Computed values

According to DFT (PBEsol), Fe7Al (Fm-3m) has an average DOS within approximately ±0.2 eV of the Fermi level of 1.360 states/eV per atom, a spin polarisation of the electronic states near the Fermi level of 6.68 % and a highest spin magnetic moment among all atomic sites of 2.126 Bohr magnetons.
At the optB88-vdW level, TaPt6Pb (P4/mmm) shows an average DOS within approximately ±0.2 eV of the Fermi level of 0.582 states/eV per atom.
According to r2SCAN meta-GGA, Ba2ScC4 (I4/mmm) has an average DOS within approximately ±0.2 eV of the Fermi level of 0.674 states/eV per atom.
According to MS-B86bl, Ti5Mo4 (P-3m1) ((10-10) in-plane biaxial strain of +2.4%, no out-of-plane cell relaxation) has an average DOS within approximately ±0.2 eV of the Fermi level of 1.165 states/eV per atom.
At the GAM level, IrCo2PdGa4 (R-3m) shows an average DOS within approximately ±0.2 eV of the Fermi level of 0.337 states/eV per atom, a spin polarisation of the electronic states near the Fermi level of -0.50 % and a highest spin magnetic moment among all atomic sites of 0.953 Bohr magnetons.
According to HSE06 hybrid DFT, V6NO (R-3) has an average DOS within approximately ±0.2 eV of the Fermi level of 0.511 states/eV per atom.
At the LDA (VWN) level, face-centered cubic metallic rhodium (+1% strain applied along the [110] axis) shows an average DOS within approximately ±0.2 eV of the Fermi level of 1.338 states/eV per atom and a ⟨vF⟩ of 6.019 10⁵ m/s.
According to r2SCAN meta-GGA, LaCu (P6_3/mmc) has an average DOS within approximately ±0.2 eV of the Fermi level of 1.175 states/eV per atom, a shear modulus (VRH average) of 7.97 GPa, a modulus of elasticity (Hill average) of 21.23 GPa, an elastic stiffness coefficient c11 of 62.21 GPa, an elastic stiffness coefficient c12 of 42.64 GPa and an elastic stiffness coefficient c13 of 15.17 GPa.